Calculated properties

According to PBEsol, an ordered alloy with Sn substituting for 1 of 8 Si atoms in silicon (Fd-3m) (neutral Si7Sn cell of symmetry P-43m, in tension along [111], other stresses relaxed) (remark: not checked against measurements; earlier instabilities weren't tested) has an ideal tensile strength (first peak of the true stress) of 17.4 GPa, an engineering tensile strain at the peak stress of 17.5 % and a change in the ideal tensile strength from the pure host's of -14.2 %.

According to HSE06 + Boltzmann transport with a constant relaxation time, YNiSn (Pnma) (r2SCAN structure, axes b < a < c) (remark: the same calculation in r2SCAN missed its lab check on Hall coefficients for a constant mean free path; so anisotropic that a polycrystal's value can lie far from the mean) has an ordinary weak-field Hall coefficient at 295 K (negative if electron-like) (field along a) of 7.42 ×10⁻¹⁰ m³/C, an ordinary weak-field Hall coefficient at 295 K (negative if electron-like) (field along b) of -0.305 ×10⁻¹⁰ m³/C, an ordinary weak-field Hall coefficient at 295 K (negative if electron-like) (field along c) of 3.79 ×10⁻¹⁰ m³/C and an ordinary weak-field Hall coefficient at 295 K (negative if electron-like) (averaged over directions) of 3.64 ×10⁻¹⁰ m³/C.